First-principles data

Bi<sub>2</sub>IrO<sub>6</sub> in No. 136 by r2SCAN meta-GGA => density 9.25 g/cm³, energy above competing phases 57 meV/atom, cohesive energy 4.20 eV/atom, states at Fermi level 0.17 per eV per atom
Ba<sub>24</sub>Nb<sub>15</sub>O<sub>60</sub>(AsO<sub>4</sub>) in No. 160, non-spin-polarized by r2SCAN meta-GGA => density 5.34 g/cm³, cohesive energy 6.29 eV/atom
indium titanate in No. 62 by r2SCAN meta-GGA => density 6.23 g/cm³, energy above competing phases 0 meV/atom, cohesive energy 5.36 eV/atom; vs measured: density = 6.25 g/cm³ (measured density)
CaSn2O3 in Pnma by r2SCAN meta-GGA => density 5.12 g/cm³, energy above competing phases 133 meV/atom, cohesive energy 4.78 eV/atom
Ba<sub>2</sub>GeAs<sub>2</sub> in No. 14 by r2SCAN meta-GGA => density 5.19 g/cm³, energy above competing phases -16 meV/atom, cohesive energy 3.84 eV/atom
Zr<sub>10</sub>Si<sub>3</sub>Sb<sub>3</sub>H in No. 189, non-spin-polarized by r2SCAN meta-GGA => density 6.72 g/cm³, cohesive energy 5.53 eV/atom, states at Fermi level 0.583 per eV per atom
germanium disulphide in No. 186 by vdW-DF-cx => density 3.88 g/cm³, energy above competing phases 61 meV/atom; vs measured: GeS2 (phase not stated): density = 2.94 g/cm³ (287 K)
AgCd<sub>2</sub>InSe<sub>4</sub> in No. 121 by r2SCAN+rVV10 => density 5.66 g/cm³, cohesive energy 3.02 eV/atom
Y<sub>2</sub>RhSi<sub>2</sub> in No. 12 by r2SCAN meta-GGA => density 5.70 g/cm³, energy above competing phases -4 meV/atom, cohesive energy 5.64 eV/atom, states at Fermi level 0.40 per eV per atom
Ho<sub>6</sub>P<sub>5</sub> in No. 12 by r2SCAN+rVV10 => density 7.32 g/cm³, energy above competing phases 3 meV/atom, states at Fermi level 0.22 per eV per atom
GdCo<sub>3</sub>GaB in No. 191 by r2SCAN meta-GGA => density 8.96 g/cm³, energy above competing phases 10 meV/atom, cohesive energy 4.92 eV/atom, states at Fermi level 0.45 per eV per atom
AgIn<sub>3</sub>As<sub>2</sub>S<sub>2</sub> in No. 115 by r2SCAN+rVV10 => density 5.29 g/cm³, energy above competing phases 42 meV/atom, cohesive energy 3.36 eV/atom
B3 beryllium selenide by r2SCAN meta-GGA => density 4.25 g/cm³, energy above competing phases -939 meV/atom, cohesive energy 4.10 eV/atom; vs measured: density = 4.315 g/cm³ (sphalerite), cohesive energy = 725 kJ/mol (heats of formation)
Ca<sub>2</sub>AgSi<sub>3</sub> in No. 69 by r2SCAN meta-GGA => density 3.51 g/cm³, energy above competing phases -78 meV/atom, cohesive energy 4.02 eV/atom, states at Fermi level 0.13 per eV per atom
Ba5Bi2O2 in C2/m by r2SCAN+rVV10 => density 6.13 g/cm³, energy above competing phases 89 meV/atom, cohesive energy 4.32 eV/atom
Sm<sub>2</sub>CuS in No. 63 by r2SCAN meta-GGA => density 7.15 g/cm³, energy above competing phases 7 meV/atom, states at Fermi level 0.52 per eV per atom
Nb2Co12P7 in P-6 by r2SCAN meta-GGA => density 7.85 g/cm³, energy above competing phases -15 meV/atom, cohesive energy 5.04 eV/atom, states at Fermi level 0.37 per eV per atom
YNi<sub>4</sub>Zn<sub>8</sub> in No. 139 by r2SCAN meta-GGA => density 7.89 g/cm³, energy above competing phases 15 meV/atom, cohesive energy 2.96 eV/atom, states at Fermi level 0.50 per eV per atom
BaAu<sub>4</sub>Zn<sub>6</sub> in No. 187 by r2SCAN meta-GGA => density 10.58 g/cm³, energy above competing phases 45 meV/atom, cohesive energy 2.57 eV/atom, states at Fermi level 0.45 per eV per atom
BaSr4O5 in R-3m by r2SCAN meta-GGA => density 5.25 g/cm³, energy above competing phases 14 meV/atom, cohesive energy 5.26 eV/atom
NbPdSi in No. 62 by DFT-LDA => density 8.66 g/cm³, energy above competing phases -43 meV/atom, states at Fermi level 0.56 per eV per atom
NiSi<sub>15</sub>(CN<sub>2</sub>)<sub>8</sub>N<sub>16</sub> in No. 1 by r2SCAN meta-GGA => density 2.33 g/cm³, energy above competing phases 146 meV/atom, cohesive energy 5.82 eV/atom
Bi<sub>3</sub>SbTe<sub>6</sub> in No. 160 by r2SCAN+rVV10 => density 7.29 g/cm³, energy above competing phases 0 meV/atom, cohesive energy 2.78 eV/atom
Re<sub>3</sub>Fe<sub>13</sub> in No. 38 by r2SCAN meta-GGA => density 10.91 g/cm³, energy above competing phases 50 meV/atom, cohesive energy 5.15 eV/atom, states at Fermi level 0.50 per eV per atom
RhSn<sub>2</sub> in No. 64 by r2SCAN meta-GGA => density 9.17 g/cm³, energy above competing phases -33 meV/atom, cohesive energy 4.35 eV/atom, states at Fermi level 0.30 per eV per atom; vs measured: RhSn2 (CoGe2 type): density = 9.39 g/cm³ (low-temperature form)
Sr<sub>8</sub>Rh<sub>16</sub>B<sub>16</sub>O in No. 5, non-spin-polarized by r2SCAN meta-GGA => density 6.92 g/cm³, cohesive energy 5.64 eV/atom, states at Fermi level 0.181 per eV per atom
fresnoite-type K<sub>2</sub>V<sub>3</sub>O<sub>8</sub> by r2SCAN meta-GGA => density 2.88 g/cm³, energy above competing phases -11 meV/atom, cohesive energy 5.54 eV/atom
Ga3SiCN3 in Pm by r2SCAN meta-GGA => density 5.47 g/cm³, energy above competing phases 58 meV/atom, cohesive energy 4.97 eV/atom
Sc<sub>4</sub>SbTe<sub>3</sub> in No. 139 by r2SCAN+rVV10 => density 5.65 g/cm³, energy above competing phases 50 meV/atom, cohesive energy 4.67 eV/atom, states at Fermi level 0.58 per eV per atom
2H β-gallium monoselenide by r2SCAN+rVV10 => density 5.02 g/cm³, cohesive energy 3.54 eV/atom; vs measured: density = 5.03 g/cm³ (hexagonal)
GaGe2Sb in I-42d by r2SCAN+rVV10 => density 5.44 g/cm³, energy above competing phases 111 meV/atom, cohesive energy 3.48 eV/atom
Ba<sub>6</sub>Zn<sub>2</sub>Ga in No. 139 by r2SCAN+rVV10 => density 4.44 g/cm³, energy above competing phases 5 meV/atom, cohesive energy 2.40 eV/atom, states at Fermi level 0.81 per eV per atom